Relaxed structures from a DFT study of Cu on Zn's site next to Sn on Zn's site in ZnO (P63mc)

They can include metastable forms, forms that only their symmetry keeps from distorting, and reference structures, such as a clean host or a free molecule. Many lattices were held, and may come from another functional. Learned potentials proposed many of the starting structures, and made any amorphous part.

A supercell with the defect (1 Cu, 70 O, 1 Sn and 68 Zn atoms, charge +2, net moment 1 μB), relaxed in HSE06:
140
Lattice="0 11.2078 -5.2115 8.0885 -8.4059 -5.2115 -8.0885 -8.4059 -5.2115" pbc="T T T"
O -0.029 -9.273 -13.653
O 0.008 -3.75 -13.676
Zn -1.609 -4.684 -13.039
Zn 1.623 -4.601 -12.976
Zn -3.214 -1.892 -13.05
Zn 0.004 -1.865 -13.022
Zn 3.231 -1.858 -13.02
Cu -0.234 -7.542 -12.883
O 0.008 -13.054 -11.074
O -1.608 -10.265 -11.053
O 1.619 -10.265 -11.061
O -3.209 -7.463 -11.064
O -1.594 -4.698 -11.069
O -3.214 -1.877 -11.067
O 0.005 -1.888 -11.051
O 3.221 -1.882 -11.05
O -4.861 0.938 -11.06
O -1.611 0.912 -11.052
O 4.829 0.912 -11.072
O 0.045 -7.499 -11.007
O 3.241 -7.469 -11.047
O 1.62 -4.682 -11.039
O 1.614 0.912 -11.042
Zn 6.369 1.893 -10.47
Zn -0.068 -14.864 -10.418
Zn -1.62 -12.129 -10.431
Zn 1.622 -12.123 -10.425
Zn 0.011 -9.374 -10.381
Zn -1.603 -6.545 -10.392
Zn 1.643 -6.537 -10.388
Zn -3.208 -3.756 -10.442
Zn 0.001 -3.743 -10.402
Zn 3.235 -3.735 -10.398
Zn -4.822 -1.034 -10.418
Zn -1.596 -0.953 -10.411
Zn 1.612 -0.949 -10.399
Zn 4.824 -0.949 -10.417
Sn -6.472 1.874 -10.447
Zn -3.138 1.892 -10.405
Zn 0.014 1.857 -10.416
Zn 3.213 1.859 -10.422
O -1.61 -12.151 -8.455
O 1.616 -12.15 -8.453
O -4.836 -6.516 -8.457
O -6.478 -3.694 -8.466
O -3.229 -3.727 -8.466
O 6.467 -3.72 -8.457
O -4.865 -0.918 -8.464
O 6.473 1.843 -8.522
O -6.438 1.901 -8.495
O -3.244 1.868 -8.453
O 4.873 4.646 -8.458
O -4.857 4.669 -8.46
O -1.628 4.662 -8.452
O -3.217 -9.333 -8.444
O 0.005 -9.348 -8.422
O 3.222 -9.338 -8.446
O -1.606 -6.539 -8.434
O 1.62 -6.537 -8.425
O 4.846 -6.531 -8.442
O -0.001 -3.732 -8.431
O 3.232 -3.73 -8.426
O -1.62 -0.934 -8.436
O 1.612 -0.935 -8.419
O 4.841 -0.935 -8.441
O -0.001 1.865 -8.438
O 3.228 1.866 -8.443
O 1.619 4.669 -8.443
Zn -4.811 -10.299 -7.935
Zn -4.857 -4.633 -7.851
Zn -1.603 -10.29 -7.819
Zn 1.621 -10.287 -7.804
Zn 4.827 -10.284 -7.842
Zn -3.225 -7.462 -7.827
Zn 0.011 -7.479 -7.803
Zn 3.236 -7.475 -7.809
Zn -1.62 -4.666 -7.818
Zn 1.616 -4.67 -7.806
Zn 4.853 -4.664 -7.82
Zn -3.235 -1.869 -7.823
Zn -0.004 -1.869 -7.795
Zn 3.225 -1.869 -7.793
Zn 6.445 -1.873 -7.813
Zn -6.486 -1.838 -7.812
Zn -4.807 0.909 -7.772
Zn -1.611 0.932 -7.814
Zn 1.612 0.933 -7.804
Zn 4.828 0.929 -7.83
Zn -3.236 3.738 -7.809
Zn -0.003 3.737 -7.831
Zn 3.237 3.737 -7.831
Zn -1.638 6.525 -7.833
Zn 1.614 6.527 -7.831
O -6.471 -7.473 -5.856
O 6.489 -7.471 -5.86
O -4.861 -4.653 -5.869
O 0.009 9.349 -5.862
O -3.252 -7.482 -5.844
O -0.004 -7.484 -5.827
O 3.239 -7.484 -5.832
O -1.631 -4.675 -5.841
O 1.618 -4.678 -5.828
O 4.864 -4.673 -5.84
O -3.246 -1.859 -5.849
O -0.001 -1.867 -5.801
O 3.239 -1.866 -5.801
O -1.621 0.943 -5.838
O 1.626 0.938 -5.81
O -3.248 3.737 -5.84
O -0.004 3.754 -5.848
O 3.243 3.752 -5.849
O -1.637 6.545 -5.848
O 1.605 6.57 -5.839
Zn -4.782 -6.459 -5.2
Zn -1.608 -6.537 -5.217
Zn 1.618 -6.548 -5.213
Zn 4.844 -6.537 -5.225
Zn -0.006 -3.755 -5.229
Zn 3.239 -3.754 -5.225
Zn -3.236 -3.721 -5.225
Zn -4.859 -0.933 -5.203
Zn -1.636 -0.923 -5.23
Zn 1.618 -0.93 -5.212
Zn 4.869 -0.922 -5.224
Zn -3.232 1.877 -5.202
Zn -0.006 1.887 -5.238
Zn 3.259 1.884 -5.239
Zn -1.631 4.665 -5.224
Zn 1.618 4.669 -5.233
Zn -0.038 7.399 -5.193
O -0.008 -3.752 -3.234
O 3.244 -3.757 -3.228
O -3.245 -3.742 -3.249
O -1.637 -0.926 -3.234
O 1.622 -0.929 -3.16
O -0.005 1.891 -3.244
Zn -0.037 -1.889 -2.739
Zn 1.623 0.988 -2.731
Zn -1.624 0.951 -2.635
Zn 0 3.768 -2.632
